Computed values

Compound; Space group; Case; Theory; Remark; Result
alpha-Ga₂O₃; R3̄c; point defect Nb_{Ga}, 1 in every 16 substituted; DFT (PBEsol); doubtful: the moment doesn't fit the electron count, so bands are partly filled on this k-mesh; "total spin moment m_s of the cell 1.482 μ_B; maximum local spin moment 0.790 μ_B"
Mo9Pt2Ag; P2/m; -; r2SCAN+D3(BJ); -; D(E) averaged from about 0.4 eV below to about 0.4 eV above E_F 0.731 states/eV per atom